First-principles data

hexagonal NiLaP in No. 194 was studied in DFT (r2SCAN), where its field gradient Vzz (La) equals -6.88 ×10²¹ V/m², its field gradient's asymmetry (La) equals 0.00, its quadrupole coupling size (La) equals 34.3 MHz, its highest NQR line (La) equals 7.34 MHz, its field gradient Vzz (Ni) equals 8.19 ×10²¹ V/m² and its field gradient's asymmetry (Ni) equals 0.00. Within r2SCAN+rVV10, monoclinic AcLa2K3S6 in No. 12 is found to have a field gradient Vzz (La) of 5.28 ×10²¹ V/m², a field gradient's asymmetry (La) of 0.02, a quadrupole coupling size (La) of 26.3 MHz, a highest NQR line (La) of 5.64 MHz, a field gradient Vzz (Ac) of 16.3 ×10²¹ V/m² and a field gradient's asymmetry (Ac) of 0.03. Within DFT (r2SCAN), rhombohedral TlBe2BO3F2 in No. 155 is found to have a field gradient Vzz (Tl) of 7.05 ×10²¹ V/m², a field gradient's asymmetry (Tl) of 0.00, a field gradient Vzz (Be) of -0.125 ×10²¹ V/m², a field gradient's asymmetry (Be) of 0.00, a quadrupole coupling size (Be) of 0.160 MHz and a highest NQR line (Be) of 0.080 MHz. triclinic Sn2ScTlBr8 in No. 2 was studied in r2SCAN+rVV10, where its field gradient Vzz (Sn) equals -11.6 ×10²¹ V/m² and its field gradient's asymmetry (Sn) equals 0.47. orthorhombic PbKPS4 in No. 62 was studied in r2SCAN+rVV10, where its field gradient Vzz (P) equals 0.88 ×10²¹ V/m² and its field gradient's asymmetry (P) equals 0.40. triclinic C3H12CuN2O9S in No. 2 was studied in r2SCAN+rVV10, where its field gradient Vzz (S) equals -1.10 ×10²¹ V/m², its field gradient's asymmetry (S) equals 0.77, its quadrupole coupling size (S) equals 1.84 MHz and its highest NQR line (S) equals 1.01 MHz. Within r2SCAN+rVV10, monoclinic Au4GeBi5 in No. 12 is found to have a field gradient Vzz (Ge) of 8.73 ×10²¹ V/m², a field gradient's asymmetry (Ge) of 0.12, a quadrupole coupling size (Ge) of 41.4 MHz and a highest NQR line (Ge) of 6.89 MHz. rhombohedral Al7Ni2Ca3 in No. 166 was studied in DFT (r2SCAN), where its field gradient Vzz (Ni) equals 0.73 ×10²¹ V/m², its field gradient's asymmetry (Ni) equals 0.00, its quadrupole coupling size (Ni) equals 2.87 MHz and its highest NQR line (Ni) equals 1.43 MHz. Within r2SCAN+rVV10, monoclinic SnLiN in No. 12 is found to have a field gradient Vzz (Li) of 0.15 ×10²¹ V/m², a field gradient's asymmetry (Li) of 0.35, a quadrupole coupling size (Li) of 0.147 MHz, a highest NQR line (Li) of 0.075 MHz, a field gradient Vzz (Sn) of -23.4 ×10²¹ V/m² and a field gradient's asymmetry (Sn) of 0.38. Within DFT (r2SCAN), Mg3Cu2Zn7 in R-3m is found to have a field gradient Vzz (Cu) of -1.76 ×10²¹ V/m², a field gradient's asymmetry (Cu) of 0.00, a quadrupole coupling size (Cu) of 9.34 MHz and a highest NQR line (Cu) of 4.67 MHz. Within DFT (r2SCAN), orthorhombic Au5Pd6Ca in No. 71 is found to have a field gradient Vzz (Ca) of 1.20 ×10²¹ V/m², a field gradient's asymmetry (Ca) of 0.54, a quadrupole coupling size (Ca) of 1.18 MHz and a highest NQR line (Ca) of 0.245 MHz. tetragonal MnY2O2Se2 in No. 115 was studied in DFT (r2SCAN), where its field gradient Vzz (Se) equals 8.32 ×10²¹ V/m² and its field gradient's asymmetry (Se) equals 0.71. monoclinic Cu2NiLa8 in No. 12 was studied in DFT (r2SCAN), where its field gradient Vzz (Ni) equals 1.93 ×10²¹ V/m², its field gradient's asymmetry (Ni) equals 0.87, its quadrupole coupling size (Ni) equals 7.55 MHz, its highest NQR line (Ni) equals 4.23 MHz, its field gradient Vzz (Cu) equals -2.40 ×10²¹ V/m² and its field gradient's asymmetry (Cu) equals 0.38. Within DFT (r2SCAN), Sc4RuGa3 in P4/mmm is found to have a field gradient Vzz (Ru) of 3.88 ×10²¹ V/m², a field gradient's asymmetry (Ru) of 0.00, a quadrupole coupling size (Ru) of 43.2 MHz and a highest NQR line (Ru) of 12.9 MHz. Within r2SCAN+rVV10, monoclinic K2Ge3Te5 in No. 12 is found to have a field gradient Vzz (K) of -0.84 ×10²¹ V/m², a field gradient's asymmetry (K) of 0.73, a quadrupole coupling size (K) of 1.23 MHz and a highest NQR line (K) of 0.667 MHz. orthorhombic CaCo2O10P2 in No. 70 was studied in r2SCAN+U, where its field gradient Vzz (Ca) equals -3.83 ×10²¹ V/m², its field gradient's asymmetry (Ca) equals 0.67, its quadrupole coupling size (Ca) equals 3.78 MHz, its highest NQR line (Ca) equals 0.771 MHz, its field gradient Vzz (Co) equals -12.9 ×10²¹ V/m² and its field gradient's asymmetry (Co) equals 0.85. Within DFT (r2SCAN), monoclinic Sn3ZnSr2 in No. 8 is found to have a field gradient Vzz (Zn) of 6.65 ×10²¹ V/m², a field gradient's asymmetry (Zn) of 0.19, a quadrupole coupling size (Zn) of 19.6 MHz and a highest NQR line (Zn) of 5.85 MHz. Within DFT (r2SCAN), Y3Fe8Ni in R-3m is found to have a field gradient Vzz (Ni) of -2.38 ×10²¹ V/m², a field gradient's asymmetry (Ni) of 0.00, a quadrupole coupling size (Ni) of 9.34 MHz and a highest NQR line (Ni) of 4.67 MHz. trigonal ZnAu10Mg6 in No. 162 was studied in DFT (r2SCAN), where its field gradient Vzz (Mg) equals 0.90 ×10²¹ V/m², its field gradient's asymmetry (Mg) equals 0.33, its quadrupole coupling size (Mg) equals 4.31 MHz and its highest NQR line (Mg) equals 1.27 MHz. monoclinic ordered VSe1.5S0.5 in No. 6 was studied in r2SCAN+rVV10, where its field gradient Vzz (S) equals -2.18 ×10²¹ V/m², its field gradient's asymmetry (S) equals 0.09, its quadrupole coupling size (S) equals 3.65 MHz and its highest NQR line (S) equals 1.83 MHz. tetragonal GaRh2Nb2Sb in No. 122 was studied in DFT (r2SCAN), where its field gradient Vzz (Ga) equals -0.98 ×10²¹ V/m², its field gradient's asymmetry (Ga) equals 0.00, its quadrupole coupling size (Ga) equals 4.06 MHz, its highest NQR line (Ga) equals 2.03 MHz, its field gradient Vzz (Sb) equals 1.72 ×10²¹ V/m² and its field gradient's asymmetry (Sb) equals 0.00. CaCo2SiC in Cmcm was studied in DFT (r2SCAN), where its field gradient Vzz (Ca) equals -1.34 ×10²¹ V/m², its field gradient's asymmetry (Ca) equals 0.23, its quadrupole coupling size (Ca) equals 1.32 MHz, its highest NQR line (Ca) equals 0.281 MHz, its field gradient Vzz (Co) equals 5.97 ×10²¹ V/m² and its field gradient's asymmetry (Co) equals 0.56. monoclinic MnBe2SrF8 in No. 12 was studied in r2SCAN+U, where its field gradient Vzz (Sr) equals -9.07 ×10²¹ V/m², its field gradient's asymmetry (Sr) equals 0.25, its quadrupole coupling size (Sr) equals 66.9 MHz, its highest NQR line (Sr) equals 11.1 MHz, its field gradient Vzz (Be) equals -0.153 ×10²¹ V/m² and its field gradient's asymmetry (Be) equals 0.18. Within DFT (r2SCAN), orthorhombic Ni2GeTe in No. 59 is found to have a field gradient Vzz (Ni) of -2.10 ×10²¹ V/m², a field gradient's asymmetry (Ni) of 0.75, a quadrupole coupling size (Ni) of 8.21 MHz, a highest NQR line (Ni) of 4.48 MHz, a field gradient Vzz (Ge) of 5.39 ×10²¹ V/m² and a field gradient's asymmetry (Ge) of 0.85.